First-principles data

ωB97M-V//ωB97X-D3(BJ) gives the gas-phase dissociation WOBr4⁺ (rearranged) → WOBr3 + Br⁺ (remark: not checked against measurements) a D(0 K) of 4.19 eV.

ωB97M-V//ωB97X-D3(BJ) gives the OH⁻ + AlF fragmentation channel of gas-phase AlF(OH)⁻ (remark: not checked against measurements) a D(0 K) of 3.13 eV.